Computed values

crystal  method  remark  result
amorphous SiBNH (atomic ratio Si:B:N:H = 15:17:38:30, mass density 2.367 g cm⁻³)  r2SCAN with HSE06's shift  a learned potential made the glass; this method failed a lab check: refractive index  n (λ = 633 nm) 2.000
amorphous Si0.8B0.2Ox  r²SCAN  a learned potential made the glass  DC dielectric constant 3.72
amorphous Te0.72Si0.28  r2SCAN with HSE06's shift  a learned potential made the glass; this method failed a lab check: Tauc gap, between like materials  calculated optical band gap (Tauc) 1.26 eV
amorphous B35H35N30 at 1.638 g/cm³  r2SCAN with HSE06's shift  a learned potential made the glass; this method failed a lab check: refractive index  n (λ = 633 nm) 1.876
amorphous S0.41Sb0.4Se0.1Te0.09  r2SCAN+rVV10  a learned potential made the glass  density 4.602 g/cm³; Young's modulus E 20.2 GPa; mean number of nearest neighbours 2.49; average bond length 2.583 angstrom; energy of formation from the elements -0.181 eV atom⁻¹
amorphous Hf0.58Lu0.42Ox  r²SCAN  a learned potential made the glass  DC dielectric constant 18.8
amorphous As0.44S0.41Ge0.15  a learned potential  -  density 3.450 g/cm³; atomic density (N) 36.44 atoms/nm³; mean number of nearest neighbours per atom 2.743
amorphous Ge20S30Te30Se20  r2SCAN+rVV10  a learned potential made the glass  density 4.134 g/cm³; Young's modulus E 15.4 GPa; mean number of nearest neighbours 2.46; average bond length 2.426 angstrom; energy of formation from the elements -0.107 eV atom⁻¹